First-principles data

bare Ru(0001) surface, tricarbonyl(2,3-dimethylbutadiene)ruthenium adsorbed on a full inhibitor layer of (dimethylamino)trimethylsilane (bound by SiMe3(NMe2) → SiC5H14N* + ½ H2; 1.9 per nm²), 1.57 nm² cell | r²SCAN+rVV10 (remark: it binds more strongly between the inhibitors) | shortest distance from the molecule's H to an inhibitor's H 2.23 Å | height of the precursor's Ru above the undisturbed layer's top heavy atom 2.6 Å | net Bader charge of the adsorbed molecule -0.03 e
Si-N bond breaking in silicon nitride (modeled by the cluster Si(OH)3-NH2) by an aqueous F⁻/NH4⁺ etchant, 3 further explicit waters, etchant at 1 mol/L, its parts already together, associative path | PBE0-D3(BJ)/SMD//B3LYP-D4 (remark: this method missed its lab check; the change with temperature is unreliable; ωB97M-V's Si-N barriers are far below those from measured etch rates) | log10 of the Eyring rate per bond in s⁻¹ (80 °C, 1 mol/L of preassociated etchant) 5.0
HfCl2(OAc)⁺ formation from gas-phase HfCl3(OAc) (e⁻ + HfCl3(OAc) → HfCl2(OAc)⁺ + Cl + 2e⁻) | B2GP-PLYP-D3(BJ)//ωB97X-D3(BJ) (remark: not checked against measurements) | thermochemical threshold energy at 0 K 11.55 eV
diamond cubic Si (Fd-3m), interstitial Au, charge 0, spin 1/2, about Td symmetry, nucleus: Si with 4 Si at 2.36 Å, 7.08 Å from the atom with the most spin, mean of 4 alike | PBEsol on HSE06 geometries (remark: this charge is never the stable one; probably depends on the cell's size; rough, as it's sensitive to the k-mesh; the isotropic part lacks core polarization) | isotropic ²⁹Si hyperfine coupling a -4.94 MHz | axial ²⁹Si hyperfine coupling b (A∥ = a + 2b) -0.03 MHz
amorphous In2O3, In atom (bonded to 4 O; to 5 O without the defect; 2.92 Å from the defect) at interstitial H (charge -1; as H on metal; nearest metals In at 1.9 Å, In at 2.0 Å, In at 2.9 Å, In at 3.1 Å and In at 3.1 Å) | HSE06 on r²SCAN geometries (remark: such values missed their lab check, which had only other elements; a learned potential made the glass; usually not the lowest form at this charge; the sign means little, as η is near 1) | quadrupole coupling C_Q of ¹¹⁵In -121 MHz
clean α-Al2O3(0001) slab, surface Al atom (bonded to 3 O, and to F of the adsorbate; 0.5 Å above the adsorbate-free surface's top heavy atom) beside reacted HF (split into F (on Al) and H (on O)), coverage 0.73 per nm² | PBEsol ΔSCF on r²SCAN+rVV10 geometries (remark: its lab check passed, but had no case like this; other products may be lower) | core-level Al 2p3/2 binding-energy shift (relative to the substrate's own line) 0.00 eV
gaseous Cu(C2H4), name: (ethylene)copper | CCSD(T)//ωB97X-D3(BJ) (remark: not checked against measurements) | vertical ionization energy 6.29 eV | adiabatic ionization energy 5.85 eV | vertical electron affinity 0.55 eV | adiabatic electron affinity (the anion is in loosely held pieces) 1.09 eV | anion vertical detachment energy (the anion is in loosely held pieces) 1.33 eV
Ce-doped polar orthorhombic Hf0.5Zr0.5O2 (Pca2₁) with Ce on 6.25% of cation sites, (111) film at +3% biaxial strain, one quasi-random Hf15Zr15Ce2O64 cell, uniform polarization reversal through the tetragonal structure | GGA-PBEsol (remark: the same calculation in r2SCAN+rVV10 missed its lab check; the tetragonal structure is no minimum here, so the path may pass by others; real films switch at far lower fields) | intrinsic coercive field from the path's steepest slope (forward) 4.7 MV/cm | intrinsic coercive field from the path's steepest slope (backward) 4.9 MV/cm
the reaction SiO* → O* + Si* on Si-terminated TaSi2(10-12) | rev-vdW-DF2 (remark: not checked against measurements; the surface itself rearranges) | reaction energy (each species adsorbed separately) -0.45 eV
pair of neutral Rh and Re atoms in vacuum, lowest electronic state found, head-on collision, by centre-of-mass energy | scalar-relativistic PBE0 (remark: not checked against measurements; lacks spin-orbit coupling, which matters here) | distance of closest approach (at 1 eV) 1.793 Å | distance of closest approach (at 3 eV) 1.713 Å | distance of closest approach (at 10 eV) 1.563 Å | distance of closest approach (at 30 eV) 1.389 Å | distance of closest approach (at 100 eV) 1.166 Å
a-SiO2 with a surface OH coverage of 4.1 per nm², reaction O-H* + Mo(NtBu)2(NMe2)2 → O-Mo(NtBu)2(NMe2)* + HNMe2 (Mo(NtBu)2(NMe2)2 = bis(tert-butylimido)bis(dimethylamido)molybdenum) at a full inhibitor layer of trimethoxy(propyl)silane (bound by Si(nPr)(OMe)3 + H* → SiC5H13O2* + CH4O; 2.8 per nm²), 1.45 nm² cell | ωB97M-V//r²SCAN+rVV10 (remark: not checked against measurements; from a constrained structure, not a true saddle; one patch of a glass that a learned potential made; the slab has a lower form) | transition-state energy (relative to the separated reactants) 3.71 eV | activation barrier (from the adsorbed state) 4.67 eV
reaction Mo(N(CH3)2)3(NH)* + H* → Mo(N(CH3)2)2(NH)* + HN(CH3)2* on Mo/N-terminated β-Mo2N(001) | rev-vdW-DF2 (remark: this method puts whole depositions too far uphill) | reaction energy (each species adsorbed separately) 0.16 eV
reaction of HF2⁻ with GeH(GeH3)2-H (a germanium cluster model) in water that breaks the Ge–H bond, 3 further explicit waters, etchant at 1 mol/L, direct path with no adduct | r²SCAN-D4/SMD//B3LYP-D4 (remark: this method missed its lab check; the change with temperature is unreliable; ωB97M-V's barriers for Ge and SiGe are far above those from measured etch rates) | log10 of the Eyring rate per bond in s⁻¹ (80 °C, 1 mol/L of etchant) -6.5
an isolated pair of neutral Nb and Tl atoms, lowest electronic state found | scalar-relativistic r²SCAN | highest occupied orbital energy (0.35 Å apart) -3.14 eV | highest occupied orbital energy (0.4 Å apart) -2.45 eV | highest occupied orbital energy (0.45 Å apart) -2.47 eV | highest occupied orbital energy (0.5 Å apart) -3.64 eV | highest occupied orbital energy (0.6 Å apart) -3.36 eV | highest occupied orbital energy (0.7 Å apart) -4.62 eV
the aqueous equilibrium [MnCl2(H2O)4] ⇌ [MnCl2(OH)(H2O)]⁻ + 2 H2O + H⁺ | r²SCAN-D4/SMD//B3LYP-D4 with no outer waters and a literature proton hydration energy (remark: the same calculation in ωB97M-V/SMD missed its lab check; the method's mean absolute error on like measurements is 4.0 log units) | pKa at 25 °C 10.0
gaseous WSCl⁺, triplet, cation of: chlorosulfidotungsten | ωB97X-D3(BJ) | W-S distance 2.043 Å | W-Cl distance 2.180 Å | Cl-W-S angle 110 degrees
gaseous MoMeCl⁺, quartet, cation of: chloro(methyl)molybdenum | ωB97X-D3(BJ) | Hirshfeld charge on the Mo atom 1.00 e | Hirshfeld charge on the methyl ligand 0.05 e | Hirshfeld charge on the Cl atom -0.05 e | Hirshfeld spin population on the Mo atom 2.81 | Hirshfeld spin population on the methyl ligand 0.04 | Hirshfeld spin population on the Cl atom 0.14
polar orthorhombic (Pca21) HfO2, clamped to the polar phase's (011) plane at +2% biaxial strain, in its own lowest orientation | r2SCAN meta-GGA (remark: not checked against measurements) | shortest edge of the pseudocubic cell 5.037 Å | middle edge of the pseudocubic cell 5.080 Å | longest edge of the pseudocubic cell 5.352 Å
step in which adsorbed AlH3I and adsorbed ScI2 react to give adsorbed AlH2I and adsorbed ScHI2 on Al/Sc-terminated Al3Sc(111) | harmonic transition-state theory on optB88-vdW//rev-vdW-DF2 (remark: the same calculation in rev-vdW-DF2 missed its lab check on barriers; the barrier may be too low, as DFT didn't follow the whole path) | log10 of the backward rate constant in s⁻¹ (300 °C, per site at unit coverages) 6.9
amorphous In-Ga-Zn oxide (In:Ga:Zn = 4:2:3), In atom (neighbours O at 2.10, 2.11, 2.18, 2.21 and 2.32 Å; nearest metal In at 3.09 Å; 2.02 Å from the defect) at an O vacancy (charge +1; the missing O was bonded to 2 In and 1 Ga; nearest metals Ga at 1.7 Å, In at 2.0 Å, In at 2.1 Å, In at 3.1 Å and Ga at 3.2 Å) | LAK on r²SCAN geometries (remark: a learned potential made the glass; this form is never the stable one in HSE06) | net s spin on the atom (in its PAW sphere) 0.019 electrons | net p spin on the atom (in its PAW sphere) 0.026 electrons | net d spin on the atom (in its PAW sphere) 0.010 electrons
amorphous InGaZnO4 (cooled at 270 K/ps), Zn atom (bonded to 5 O; to 4 O without the defect; 2.57 Å from the defect) at interstitial H (charge -1; as a hydroxyl; nearest metals Ga at 2.5 Å, Ga at 2.6 Å, Zn at 2.6 Å, In at 2.7 Å and Ga at 2.8 Å) | LAK on r²SCAN geometries (remark: such values missed their lab check; a learned potential made the glass; it may ionize in a larger cell; metals trap two of the electrons, and in HSE06 such forms are almost never as stable as charge +1; includes a lasting rearrangement of the glass) | quadrupole coupling C_Q of ⁶⁷Zn -29.6 MHz
polar o-HfO2 co-doped on the cation sublattice with Lu (3.12%) and Ta (3.12%), stress-free, one quasi-random Hf30LuTaO64 cell, single domain, axis 1 the long one and 3 along the polarization as counted from fluorite | HSE06 hybrid DFT (remark: not checked against measurements) | elastic constant C44 98 GPa | elastic constant C55 90 GPa | elastic constant C66 134 GPa
gaseous TiCpCl2⁻, triplet, anion of: dichloro(cyclopentadienyl)titanium | ωB97X-D3(BJ) | shortest Ti-C distance (center to ligand) 2.346 Å | longest Ti-C distance (center to ligand) 2.402 Å | Ti-Cl distance (center to ligand) 2.385 Å | Cl-Ti-Cl angle 110 degrees | smallest Cl-Ti-Cp angle 124 degrees | largest Cl-Ti-Cp angle 126 degrees
pair of neutral Ge and Rh atoms in vacuum, lowest electronic state found, relative to the separate atoms | scalar-relativistic MP2 (remark: not checked against measurements) | interaction energy (0.9 Å apart) 247.6 eV | interaction energy (1 Å apart) 156.0 eV | interaction energy (1.1 Å apart) 96.02 eV | interaction energy (1.2 Å apart) 57.60 eV | interaction energy (1.3 Å apart) 33.50 eV | interaction energy (1.4 Å apart) 18.36 eV
amorphous In-Ga-O with In:Ga = 3:1, O atom (bonded to 4 In; 2.87 Å from the defect) at an O vacancy (charge 0; the missing O was bonded to 4 In; nearest metals In at 1.8 Å, In at 2.2 Å, In at 2.3 Å, In at 2.4 Å and Ga at 3.6 Å) | LAK on r²SCAN geometries (remark: such values missed their lab check; a learned potential made the glass) | quadrupole coupling C_Q of ¹⁷O 2.72 MHz
the gas-phase ion-pair formation e⁻ + SH(NMe2) → S(NMe2)⁺ + H⁻ + e⁻ | PBE0-D3(BJ)//ωB97X-D3(BJ) (remark: not checked against measurements) | thermochemical threshold energy at 0 K 10.04 eV
the aqueous cleavage of the Si-C bond of Si(OH)3-CH(SiH3)2 (a cluster model of SiC or SiCO) by F⁻, 3 further explicit waters, etchant at 1 mol/L, associative path | ωB97M-V/SMD//B3LYP-D4 (remark: this method missed its lab check; the change with temperature is unreliable) | Gibbs energy barrier at 80 °C (largest rise from the reactants or any minimum reached first) 118.3 kJ/mol | log10 of the Eyring rate per bond in s⁻¹ (80 °C, 1 mol/L of etchant) -4.6
IrH(PF3)* → IrH* + PF3* on Ir(111) | RPBE//rev-vdW-DF2 (remark: an earlier saddle may be higher) | activation barrier from the adsorbed reactant 1.02 eV
pair of neutral Al and Ni atoms in vacuum, lowest electronic state found, relative to the separate atoms | scalar-relativistic ωB97M-V (remark: not checked against measurements) | interaction energy (0.5 Å apart) 719.5 eV | interaction energy (0.6 Å apart) 413.6 eV | interaction energy (0.7 Å apart) 249.2 eV | interaction energy (0.8 Å apart) 148.1 eV | interaction energy (0.9 Å apart) 87.54 eV | interaction energy (1 Å apart) 52.20 eV
pristine Cu(111) against a β-Si3N4(0001) surface carrying 6.0 OH and 6.0 NH groups per nm², initial uptake of HfI4 with no inhibitor, precursor at 10 Pa | transition-state theory on rev-vdW-DF2//r²SCAN+rVV10 (no better than guessing on published processes) (remark: this method missed its lab check on sticking probabilities; first steps on ideal surfaces, not a film's selectivity; the slab has a lower form; this approach missed its lab check on selectivity; uptake on Cu(111) may be too high; uptake on hydroxylated Si3N4 may be too low) | log10 of the uptake rate on Cu(111) over that on hydroxylated Si3N4 (150 °C) 7.2 | log10 of the uptake rate on Cu(111) over that on hydroxylated Si3N4 (250 °C) 6.8 | log10 of the uptake rate on Cu(111) over that on hydroxylated Si3N4 (350 °C) 5.5
gaseous TiCp(NH2)3, name: triamido(cyclopentadienyl)titanium | binary-encounter-Bethe (BEB) theory on Hartree-Fock orbitals with an ωB97M-V threshold (remark: not checked against measurements; Hartree-Fock's electronic state may differ from DFT's) | peak total electron-impact ionization cross section 22.0 Å² | electron energy at the peak of the ionization cross section 76 eV
gas-phase WCl5(OH2) fragmenting into WCl4(OH2) and atomic chlorine | r²SCAN-D4//ωB97X-D3(BJ) (remark: not checked against measurements) | bond dissociation energy at 0 K 2.89 eV